With DFT-PBEsol, we obtain for ordered Al2Te0.5S1.5Se (Cm) a ΔEf of -0.84 eV/atom. Calculations on a barium-on-radium substitution in Ra2YOsO6 (Fm-3m) (on 1 of 8 sublattice sites) with MS0 (remark: not the ground state) yield a total spin magnetic moment of the cell of 12 μB and a largest atomic spin magnetic moment of 2.071 μB. With DFT-PBEsol, we obtain for a cadmium-on-niobium substitution (5-fold site) in Ba2Nb5O9 (P4/mmm) (on 1 of 10 sublattice sites) a D(E) averaged from about 0.4 eV below to about 0.4 eV above EF of 0.189 states/eV per atom. Calculations on an antimony-on-tellurium substitution in rubidium hexachlorotellurate (Rb2TeCl6) (I4/m) (on 1 of 4 sublattice sites) with DD-RSH-CAM yield a computed energy gap between occupied and unoccupied states of 2.179 eV, a total spin magnetic moment of the cell of 1 μB and a largest atomic spin magnetic moment of 0.263 μB. Calculations on neutral hafnium on the niobium site in HfNb2B4 (Immm) (35-site supercell, all Δμ = 0 relative to the elemental phases) with r²SCAN+D3(BJ)-ATM yield a formation energy E_f of -0.07 eV. With DFT-PBEsol, we obtain for S substituting for O (site 5 of 8) in SrUSe2O8 (P-1) (1 in 16) a computed largest gap near EF of 1.879 eV and a computed energy gap between occupied and unoccupied states of 1.879 eV. With DFT-PBEsol, we obtain for the (110) surface of DyH2 (Fm-3m) (3.7 Å film) a surface energy γ of 1.06 J/m². Calculations on ordered Mg0.5Cd0.5Te(010) surface (Cm) (6.9 Å thick layer) with DFT-r2SCAN yield a surface energy γ of 0.35 J/m². Calculations on a tellurium-on-hafnium substitution in hafnium trisulfide (HfS3) (P21/m) (with 25% tellurium) with HSE06+D3 (remark: doubtful: the cells may differ in a second way, such as a distortion that only some of them made, so their differences needn't come from the stated change) yield an average distance from the dopant site to its 8 nearest neighbors of 2.714 Å. Calculations on Au2AgSn (P4/mmm) with r²SCAN+rVV10 yield a D(E) averaged from about 0.4 eV below to about 0.4 eV above EF of 0.288 states/eV per atom. Calculations on KHTe (P1) with DFT-PBEsol yield an isotropic Poisson ratio (VRH) of 0.359. Calculations on Ta2MoSi2(100) surface (P4/mbm) (6.5 Å thick layer) with MACE-MPA-0 (machine-learned potential) yield a surface energy γ of 2.58 J/m².